In₂Pd₃Sr₂ (space group C2/m) by r²SCAN → absorption of a small sphere in water (400 to 700 nm) 28 μm²/μm³, absorption of a small sphere in water (700 to 1350 nm) 5.4 μm²/μm³
SrC₈ (space group Fddd) by r²SCAN → absorption of a small sphere in water (400 to 700 nm) 66 μm²/μm³, absorption of a small sphere in water (700 to 1350 nm) 8.8 μm²/μm³
FeMnCr₂ (space group F4̄3m) by r²SCAN → absorption of a small sphere in water (400 to 700 nm) 7.5 μm²/μm³, absorption of a small sphere in water (700 to 1350 nm) 3.5 μm²/μm³
Ta6MoMn5 (space group Cmmm) by r²SCAN → absorption of a small sphere in water (400 to 700 nm) 7.1 μm²/μm³, absorption of a small sphere in water (700 to 1350 nm) 2.8 μm²/μm³
ScPt9Al2 (space group P4/mmm) by r²SCAN → absorption of a small sphere in water (400 to 700 nm) 8.9 μm²/μm³, absorption of a small sphere in water (700 to 1350 nm) 4.5 μm²/μm³
Sc₄SbTe₃ (space group I4/mmm) by r2SCAN+rVV10 → absorption of a small sphere in water (400 to 700 nm) 14 μm²/μm³, absorption of a small sphere in water (700 to 1350 nm) 18 μm²/μm³
Al₄GaCu (space group C2/m) by r²SCAN → absorption of a small sphere in water (400 to 700 nm) 4.9 μm²/μm³, absorption of a small sphere in water (700 to 1350 nm) 1.3 μm²/μm³
RuY₂Ge (space group Amm2) by r²SCAN → absorption of a small sphere in water (400 to 700 nm) 16 μm²/μm³, absorption of a small sphere in water (700 to 1350 nm) 4.6 μm²/μm³
Ga₄IrNi₃ (space group I4/mmm) by r²SCAN → absorption of a small sphere in water (400 to 700 nm) 19 μm²/μm³, absorption of a small sphere in water (700 to 1350 nm) 6.7 μm²/μm³
A15 AuV₃ (space group Pm3̄n) by r²SCAN → absorption of a small sphere in water (400 to 700 nm) 12 μm²/μm³, absorption of a small sphere in water (700 to 1350 nm) 3.3 μm²/μm³
BiSn₂La (space group P4/mmm) by r2SCAN+rVV10 → absorption of a small sphere in water (400 to 700 nm) 14 μm²/μm³, absorption of a small sphere in water (700 to 1350 nm) 3.2 μm²/μm³
Zn₄MgSr₅ (space group P4/mmm) by r²SCAN → absorption of a small sphere in water (400 to 700 nm) 38 μm²/μm³, absorption of a small sphere in water (700 to 1350 nm) 7.5 μm²/μm³
Zn₂Ni₉Ge (space group P4/mmm) by r²SCAN → absorption of a small sphere in water (400 to 700 nm) 18 μm²/μm³, absorption of a small sphere in water (700 to 1350 nm) 3.2 μm²/μm³
AlMoB₄ (space group Immm) by r²SCAN → absorption of a small sphere in water (400 to 700 nm) 13 μm²/μm³, absorption of a small sphere in water (700 to 1350 nm) 9.0 μm²/μm³
YPtCuAl2 (space group I4mm) by r²SCAN → absorption of a small sphere in water (400 to 700 nm) 26 μm²/μm³, absorption of a small sphere in water (700 to 1350 nm) 3.6 μm²/μm³
In₂As (space group P3̄m1) by r2SCAN+rVV10 → absorption of a small sphere in water (400 to 700 nm) 8.7 μm²/μm³, absorption of a small sphere in water (700 to 1350 nm) 3.9 μm²/μm³
Zn₃MgSr₂ (space group Imm2) by r²SCAN → absorption of a small sphere in water (400 to 700 nm) 44 μm²/μm³, absorption of a small sphere in water (700 to 1350 nm) 4.9 μm²/μm³
Sr2PdCu4Sb3 (space group P-4m2) by r²SCAN → absorption of a small sphere in water (400 to 700 nm) 16 μm²/μm³, absorption of a small sphere in water (700 to 1350 nm) 8.0 μm²/μm³
W₃Ta (space group Immm) by r²SCAN → absorption of a small sphere in water (400 to 700 nm) 12 μm²/μm³, absorption of a small sphere in water (700 to 1350 nm) 4.3 μm²/μm³
RhFeZr₂ (space group P4/mmm) by r²SCAN → absorption of a small sphere in water (400 to 700 nm) 14 μm²/μm³, absorption of a small sphere in water (700 to 1350 nm) 5.4 μm²/μm³
NbAs (space group Cmcm) by r²SCAN → absorption of a small sphere in water (400 to 700 nm) 12 μm²/μm³, absorption of a small sphere in water (700 to 1350 nm) 4.8 μm²/μm³
AlZn₅Ca₆ (space group Cmmm) by r²SCAN → absorption of a small sphere in water (400 to 700 nm) 29 μm²/μm³, absorption of a small sphere in water (700 to 1350 nm) 7.9 μm²/μm³
RuMoNb₄ (space group P4/mmm) by r²SCAN → absorption of a small sphere in water (400 to 700 nm) 9.6 μm²/μm³, absorption of a small sphere in water (700 to 1350 nm) 3.7 μm²/μm³
Ga₃Ru₄W (space group R3̄m) by r²SCAN → absorption of a small sphere in water (400 to 700 nm) 6.6 μm²/μm³, absorption of a small sphere in water (700 to 1350 nm) 3.0 μm²/μm³